Q: What does HSE give for F substituting for P in indium aluminum phosphide (InAl₃P₄) (space group No. 215) (an ordered alloy)?
A: The nearest-neighbour F–Al distance, charge state +2 is 1.92 angstrom, the magnitude of the F displacement from its lattice site for defect charge +2 is 0.85 angstrom, the nearest-neighbour F–Al distance, charge state 0 is 1.88 angstrom and the magnitude of the F displacement from its lattice site for defect charge 0 is 1.26 angstrom.